[r²SCAN+D3(BJ)] GeS2 (germanium disulphide) (P42/nmc), shear strain of +3.6% between the [100] and [001] directions: ΔE vs. the undeformed cell = 1.074 meV/atom, shear component of the stress tensor = 0.458 GPa